## YZn3N3 (space group P6_3/mmc, no. 194)
DFT-r2SCAN results
root-mean-square displacement of Y along one axis at 298 K: 0.063 angstrom
root-mean-square displacement of Zn along one axis at 298 K: 0.084 angstrom
root-mean-square displacement of N along one axis at 298 K: 0.070 angstrom

## LaCu3Fe4O12 (space group Im-3, no. 204)
r2SCAN+U results
root-mean-square displacement of La along one axis at 298 K: 0.061 angstrom
root-mean-square displacement of Cu along one axis at 298 K: 0.060 angstrom
root-mean-square displacement of Fe along one axis at 298 K: 0.062 angstrom
root-mean-square displacement of O along one axis at 298 K: 0.070 angstrom

## fluornatrocoulsellite (Na3CaMg3AlF14)
DFT-r2SCAN results
root-mean-square displacement of Na along one axis at 298 K: 0.150 angstrom
root-mean-square displacement of Ca along one axis at 298 K: 0.092 angstrom
root-mean-square displacement of Mg along one axis at 298 K: 0.077 angstrom
root-mean-square displacement of Al along one axis at 298 K: 0.074 angstrom
root-mean-square displacement of F along one axis at 298 K: 0.103 angstrom

## Ba2InMoO6 (space group I4/mmm, no. 139)
r2SCAN+U results
root-mean-square displacement of Ba along one axis at 298 K: 0.080 angstrom
root-mean-square displacement of In along one axis at 298 K: 0.056 angstrom
root-mean-square displacement of Mo along one axis at 298 K: 0.054 angstrom
root-mean-square displacement of O along one axis at 298 K: 0.096 angstrom